antiperovskite Nd3PbN was studied in r2SCAN+rVV10, where its ΔHf equals -1.1 eV atom⁻¹.
Within r2SCAN + spin-orbit coupling, monoclinic SnPO4 in #12 is found to have a spin splitting of the valence band of 0.00 meV, a valence-band spin-splitting coefficient α of 0.00 eV Å, a conduction band spin-splitting energy of 0.00 meV and a coefficient α of the linear-in-k spin splitting in the conduction band of 0.00 eV Å.